Simulation summary

Within r²SCAN, BiSr₂O₄ (011) (space group Pbam) is found to have a surface energy of 0.64 J m-2.
Within r²SCAN+rVV10, Bi₄In₄K₃ (015) (space group Immm) is found to have a surface energy of 0.44 J m-2.
Rh₆Sn₃B₂Bi₂ (101̄0) (space group P6̄2m) was studied in r²SCAN, where its surface energy equals 0.87 J m-2.
Hf₃GeO₈ (111) (space group I4̄2m) was studied in r²SCAN, where its surface energy equals 1.58 J m-2.
Sn₃Sr₂BaO₉ (113̄) (space group C2) was studied in r²SCAN+rVV10, where its surface energy equals 1.54 J m-2.
Within r²SCAN, the (0001) surface of Ti5Sn3 (space group P63/mcm) is found to have a surface energy of 1.51 J m-2.
Within r²SCAN+rVV10, ordered Mg₀.₂₅Cd₀.₇₅Te (331) (space group P4̄3m) is found to have a surface energy of 0.48 J m-2.
Ag₃SmSe₃ (0001) (space group R3̄) was studied in r²SCAN, where its surface energy equals 0.21 J m-2.